Computed values

Compound; Symmetry; System; Method; Remark; Result
Ba3YMnS6; R-3c; (11-20) surface plane, top layer 2 Ba, then 2 S; r2SCAN+rVV10; -; isotropic surface stress f (tensile positive) 0.2 N/m
beta-Ga2O3; C2/m; Ca on Ga's site next to Ge on Ga's site; DFT-r2SCAN; -; ΔE relative to the closest pair (lowest found, q = 0, d = 4.47 Å) 0.18 eV
HoRh2Ge2; I4/mmm; (001) surface, ending in half a plane of Ho over Ge; DFT-r2SCAN; -; vacuum work function 2.77 eV
AgIn2SbTe2; I-4m2; (1 1 2) surface plane, top layer InTe, then AgSb, from the bulk band edges; DFT-HSE06; -; electron affinity 4.59 eV
Ba5Al5Sn; P-6m2; (0001) surface plane, top layer BaSn, then Ba; DFT-r2SCAN; -; vacuum work function 2.80 eV
Ba2HfSnO6; Fm-3m; (100) surface, ending in Ba2O2 over HfSnO4, from the bulk band edges; DFT-HSE06; -; electron affinity -1.07 eV
FePt2Zn; P4/mmm; (1 0 0) surface plane, top layer 2 Pt, then FeZn; DFT-r2SCAN; -; vacuum work function 4.83 eV
MgZn7O8; P3m1; interstitial Mg, in the growth that favours it most; r2SCAN with HSE06 band edges; further charges may be stable; "E_form at the VBM (q = +2) -1.95 eV; E_form at the VBM (q = +1) 0.69 eV; E_form at the VBM (q = 0) 3.46 eV"
Th2AlH4; I4/mcm; (3 1 0) surface plane, top layer H, then Th; DFT-r2SCAN; -; surface energy σ 1.12 J/m²
Sc2HfP3; C2/m; (1 3 1) surface plane, top layer Sc2HfP3, then Sc2HfP3; DFT-r2SCAN; -; isotropic surface stress f (tensile positive) 2.0 N/m
Sc6WO12; R-3; nitrogen incorporated on the oxygen sublattice (N_{O}), 18f (0.02, 0.18, 0.88); r2SCAN with HSE06 band edges; further charges may be stable; "zero-phonon line energy E_ZPL for capture of an electron by the defect with charge 0 3.27 eV; lattice reorganization energy λ (e⁻ capture, initial q = 0) 1.51 eV; ⟨ħω⟩ (e⁻ capture, initial q = 0) 59 meV; lower bound on the electron–phonon coupling strength (Huang–Rhys S) for electron capture at defect charge 0 25.6; classical barrier for nonradiative electron capture in the 0 charge state 0.52 eV; Eem (radiative e⁻ capture, initial charge 0) 1.77 eV"
Sr2CoWO6; P-1; (0 0 1) surface plane, top layer a half layer of Co, then O; r2SCAN+U; -; atom-projected moment m of the Co atoms closest to the surface 2.34 Bohr magnetons